DFT results

Calculations on Nb4WReB4 (P4/m) with DFT (r2SCAN) yield a shear modulus of 204 GPa and a Young's modulus of 497 GPa.

Calculations on PdPtCdBi (Cmcm) with DFT (r2SCAN) yield a shear modulus of 30 GPa and a Young's modulus of 83 GPa.

Calculations on CsZn4Al5Te12 (P1) with hybrid DFT (HSE06) yield a calculated least direct gap of 2.71 eV and a calculated band gap with spin-orbit coupling of 2.47 eV.

Calculations on PbCu12Zn5Ge6Se24 (C2) with hybrid DFT (HSE06) yield a net magnetic moment of 0.00 μB/atom.